At the HSE06 level, WMoRuCo₅ [No. 38] shows a density of states N(E) averaged over approximately E_F ± 0.4 eV of 0.487 states/eV per atom.

At the WC level, Sc₆PtSe₂ [No. 189] (remark: doubtful: it includes the strain energy of another functional's geometry) shows a formation enthalpy of -1.03 eV per atom.

According to HSE06, Au₅Zn₃ [No. 123] has a formation enthalpy of -0.21 eV per atom.

At the HSE06 level, niobium pentoxide (Nb₂O₅) [No. 62] shows an E_onset (α = 10 μm⁻¹) of 5.301 eV, a R at 589 nm of 12.74 %, a 589 nm refractive index of 2.110, an imaginary refractive index (589 nm) of 0.000, a 193 nm refractive index of 2.689 and an imaginary refractive index (193 nm) of 1.127. In the lab, Nb2O5 (B, C2/c) shows a refractive index of 2.64 (at 632.8 nm).